First-principles data

r2SCAN+rVV10 run on bare Cu(111), bis(ethylcyclopentadienyl)ruthenium adsorbed on a full inhibitor layer of methanesulfonic acid (bound by MeSO3H → CH3SO3* + ½ H2; 5.4 per nm²), less one molecule per cell,, 1.48 nm² cell (remark: the reference layer relaxed to a lower form) finished: d_min(C_molecule–H_inhibitor) = 2.42 Å, precursor Ru height above the top non-hydrogen atom of the undisturbed layer = 2.7 Å, net Bader charge on the adsorbed molecule = 0.04 e
r2SCAN run on P42/nmc Hf0.5Zr0.5O2 containing 1.56% uncompensated V_O per O site, film constrained in plane to the (001) net of the polar phase, biaxially strained by 0%, own lowest-energy orientation, alloy modeled by one Hf16Zr16O63 SQS (remark: not checked against measurements) finished: mean optical dielectric constant = 5.06
transition-state theory on ωB97M-V//r2SCAN+rVV10 run on anatase TiO2(101) without adsorbates, etch step CH3F(g) → CH3 (on 1 O) + F (on 1 Ti) (CH3F breaking its C-F bond), 1.16 nm² surface cell (remark: not checked against measurements) finished: base-10 logarithm of the forward rate per unoccupied site in s⁻¹, from the gas at 1 Torr, 25 °C = -17.5, base-10 logarithm of the forward rate per unoccupied site in s⁻¹, from the gas at 1 Torr, 250 °C = -9.3, base-10 logarithm of the forward rate per unoccupied site in s⁻¹, from the gas at 1 Torr, 600 °C = -4.8, log10 of the kinetic constant in s⁻¹ for the adsorbed molecule passing over the barrier at 25 °C = -17.1, log10 of the kinetic constant in s⁻¹ for the adsorbed molecule passing over the barrier at 250 °C = -4.7, log10 of the kinetic constant in s⁻¹ for the adsorbed molecule passing over the barrier at 600 °C = 1.9
r2SCAN on HSE06 geometries run on wurtzite gallium nitride (P6_3mc), nearest-neighbor B_Ga–N_i pair, charge 0, spin 1/2, about Cs symmetry, nucleus: N with 1 N at 1.35 Å and 3 Ga at 1.94 to 2.01 Å, 1.35 Å from the atom with the most spin finished: C_Q(¹⁴N) = -2.76 MHz, Voronoi atomic spin population ρ = 0.223 electrons